DFT results

Sn substituting for Ga near the a-Al2O3/a-InGa3Zn2O8 interface, 6.3 Å into the amorphous InGa3Zn2O8 from interface 1, at a site bonded to 4 O | HISS (remark: one site in one model; shallow levels aren't counted) | only stable charge state within the gap of amorphous InGa3Zn2O8: 1 e